amorphous SiO2-La2O3-Al2O3 (molar ratio 58.2:21.3:20.6) | r2SCAN meta-GGA (remark: a learned potential made the glass) | form. energy: -3.248 eV/atom
amorphous Si0.545Al0.405Y0.05O0.89N0.59 | r2SCAN meta-GGA (remark: a learned potential made the glass) | form. energy: -2.22 eV/atom
amorphous La2O3-SiO2-Ta2O5 (molar ratio 36.5:54:9.5) | r2SCAN meta-GGA (remark: a learned potential made the glass) | form. energy: -3.378 eV/atom
amorphous As44S41Ga15 | r2SCAN+D3 (remark: a learned potential made the glass) | form. energy: -0.212 eV/atom
amorphous Si0.595Al0.405O0.9N0.6 | r2SCAN meta-GGA (remark: a learned potential made the glass) | form. energy: -2.166 eV/atom
amorphous Al2O3-La2O3-SiO2 (molar ratio 71.4:19:9.5) | r2SCAN meta-GGA (remark: a learned potential made the glass) | form. energy: -3.253 eV/atom
amorphous S40.8Te27.2Ge19Ga13 | r2SCAN+D3 (remark: a learned potential made the glass) | form. energy: -0.281 eV/atom
amorphous Te66Ge25As9 | r2SCAN+D3 (remark: a learned potential made the glass) | form. energy: 0.0696 eV/atom
amorphous Al47Si35Y18 oxide | r2SCAN meta-GGA (remark: a learned potential made the glass) | form. energy: -3.175 eV/atom
amorphous Ge34Ga15S51 | r2SCAN+D3 (remark: a learned potential made the glass) | form. energy: -0.340 eV/atom
amorphous S42Ge40As18 | r2SCAN+D3 (remark: a learned potential made the glass) | form. energy: -0.113 eV/atom
amorphous As24Si11.5Se64.5 | r2SCAN+D3 (remark: a learned potential made the glass) | form. energy: -0.157 eV/atom
amorphous Se25.8Te25.8As24Sb13Ge11.5 | r2SCAN+D3 (remark: a learned potential made the glass) | form. energy: -0.0161 eV/atom
amorphous S60As25Ga15 | r2SCAN+D3 (remark: a learned potential made the glass) | form. energy: -0.283 eV/atom
amorphous Al2O3-Y2O3-SiO2 (molar ratio 53.3:33.6:13.1) | r2SCAN meta-GGA (remark: a learned potential made the glass) | form. energy: -3.371 eV/atom
amorphous Ge40S40Ga15Sb5 | r2SCAN+D3 (remark: a learned potential made the glass) | form. energy: -0.223 eV/atom
amorphous Si20Ge15S65 | r2SCAN+D3 (remark: a learned potential made the glass) | form. energy: -0.490 eV/atom
amorphous Te67.2Ge18Se14.8 | r2SCAN+D3 (remark: a learned potential made the glass) | form. energy: 0.0317 eV/atom
amorphous S62Si20Ge18 | r2SCAN+D3 (remark: a learned potential made the glass) | form. energy: -0.481 eV/atom
amorphous Se56Ge29Ga15 | r2SCAN+D3 (remark: a learned potential made the glass) | form. energy: -0.317 eV/atom
amorphous Sb15Ge11.5S73.5 | r2SCAN+D3 (remark: a learned potential made the glass) | form. energy: -0.151 eV/atom
amorphous Te51.5As24Si13Ge11.5 | r2SCAN+D3 (remark: a learned potential made the glass) | form. energy: 0.0587 eV/atom
amorphous Ta0.37Si0.35La0.28O1.02N0.68 | r2SCAN meta-GGA (remark: a learned potential made the glass) | form. energy: -2.37 eV/atom
amorphous Ge40Ga15Si5S40 | r2SCAN+D3 (remark: a learned potential made the glass) | form. energy: -0.231 eV/atom
amorphous La0.64Si0.36O1.02N0.44 | r2SCAN meta-GGA (remark: a learned potential made the glass) | form. energy: -2.823 eV/atom
amorphous S54.5Sb24Ge11.5Ga10 | r2SCAN+D3 (remark: a learned potential made the glass) | form. energy: -0.317 eV/atom
amorphous Se47Ge29As24 | r2SCAN+D3 (remark: a learned potential made the glass) | form. energy: -0.0828 eV/atom
amorphous Te85Sb15 | r2SCAN+D3 (remark: a learned potential made the glass) | form. energy: 0.0613 eV/atom
amorphous Te47.6As42Se10.4 | r2SCAN+D3 (remark: a learned potential made the glass) | form. energy: 0.0878 eV/atom
amorphous La0.5Si0.43Ta0.07O0.89N0.6 | r2SCAN meta-GGA (remark: a learned potential made the glass) | form. energy: -2.542 eV/atom
amorphous Se51.5As24Si13Ge11.5 | r2SCAN+D3 (remark: a learned potential made the glass) | form. energy: -0.175 eV/atom
amorphous S42.5As24Sb22Ga11.5 | r2SCAN+D3 (remark: a learned potential made the glass) | form. energy: -0.232 eV/atom